Simulation summary

Crystal; Case; Theory; Remark; Nearest-neighbour distance from La [Å]
La_i in amorphous Ta2O5; net charge +3, mean of per-cell minimum-energy sites; r2SCAN meta-GGA; "this method missed its lab check; a learned potential made the glass"; 2.32
interstitial La in a-Si:H with 10 at.% H; net charge +2, mean of per-cell minimum-energy sites; r2SCAN meta-GGA; "this method missed its lab check; a learned potential made the glass; charge or spin leaves the guest in some cells"; 2.76
excess La atom in a SiC:H dielectric with 42% H; net charge 0, mean of per-cell minimum-energy sites; r2SCAN meta-GGA; "this method missed its lab check; the glass is a bond-switching model; charge or spin leaves the guest in some cells"; 2.23
an extra La atom in amorphous SiOₓ with x = 1.5; charge +3, mean over cells' lowest sites; r2SCAN meta-GGA; "this method missed its lab check; the glass is a bond-switching model"; 2.46